Calculated properties

- Si(100)-(2×1), with one H on each dimer atom, reaction Si-H* + SiH2I2 → Si-SiH2I* + HI (ligand exchange on a hydrogen-ended surface), 1.18 nm² cell: r²SCAN+rVV10 Si-Si bond length of the newly formed bond in the product 2.34 Å
- 4H-SiC (112̄0) surface with the remaining sites H-covered, reaction SiCl2(g) → SiCl2* (addition to dangling bonds; one Si atom bonds to the bare site) at a bare Si atom, H on an adjacent C, 1.07 nm² surface cell: r²SCAN+rVV10 Si-Si bond length of the newly formed bond in the product 2.42 Å